DFT results

Task: estimate the r2SCAN+rVV10 result for PbGdAgSe3 (P2_1/m, #11).
Answer: modulus of the Gd atomic spin moment with SO coupling 6.96 Bohr magnetons